Calculated properties

## CaCu2In (#51)
DFT (r2SCAN) results
total magnetic moment per atom: 0.00 Bohr magnetons per atom